DFT results

BaGe3Te4 [Pm], +0.75% biaxial strain in the (100) plane / DFT-LDA / hole mass (harmonic mean over directions): 0.559 m_e
Hf2Zr2Se7Te [Pm], +0.75% uniaxial strain along [100] / HSE06+D3 / calculated band gap: 0.4 eV
MnFePtNi5 [P4/mmm] / r²SCAN (remark: doubtful: it includes the strain energy of another functional's geometry) / energy of formation: -0.2 eV/atom
Ni2GaS3 [#8], Cm atomic arrangement / PET-OMat-S (machine-learned potential) / shear modulus (Hill average): 37.12 GPa / Young's modulus (Hill average): 96.82 GPa / highest zone-centre vibration of the computed cell: 477.5 cm⁻¹ / energy relative to the Cc order: -18.21 meV/atom / Poisson's ratio (Hill average): 0.304 / longitudinal speed of sound in a polycrystal: 5.301 km/s
MnPt3Ni12 [#123] / r²SCAN / calculated band gap: 0.0 eV
K2Sc2As2O [#139] / r²SCAN (remark: doubtful: it includes the strain energy of another functional's geometry) / energy of formation: -1.7 eV/atom
AuIn2 [Fm-3m], -0.75% uniaxial strain along [111] / SCAN+rVV10 / density of states within about 0.2 eV of the Fermi level: 0.281 states/eV per atom / mean Fermi velocity: 12.78 10⁵ m/s / energy relative to the unstrained cell: -0.595 meV/atom / uniaxial stress, positive in tension: -0.426 GPa
Zr2Pt2GaAl [#187] / r²SCAN / density of states within about 0.2 eV of the Fermi level: 0.572 states/eV per atom
Ag2NiSnS4 [#82] / DFT-LDA / net moment: 0.0 μB/atom
Zn2SnGeP4 [#1] / SevenNet-l3i5+D3(BJ) (machine-learned potential) / energy of formation: -0.2 eV/atom
C2H6IAs [#61] / r2SCAN+D3(BJ)-ATM / mean electron mass: 1.25 m_e
WVS2Te2 [#187], FM / r²SCAN (remark: doubtful: it includes the strain energy of another functional's geometry) / energy of formation: -0.5 eV/atom
Yb2PdPtSb2 [#115] / HSE / energy of formation: -0.9 eV/atom
ZrPdAuIn [#216], +2% (111) biaxial strain / r2SCAN-L / volume: 19 Å³/atom
Sr3Pb3N2Bi2 [P-3m1], at 2 GPa / r²SCAN / lattice constant a: 7.049 Å / lattice constant c: 12.48 Å / density: 8.228 g/cm³ / mean distance to the nearest neighbour: 2.667 Å / shortest distance from Sr to its first shell of neighbours: 2.501 Å / longest distance from Sr to its first shell of neighbours: 2.558 Å
Mg4In3Cd [P4/mmm] / r²SCAN / density: 5.174 g/cm³ / mean distance to the nearest neighbour: 3.126 Å / lattice constant a: 3.194 Å / lattice constant c: 17.43 Å / mean distance from the Cd site to its 12 nearest neighbours: 3.108 Å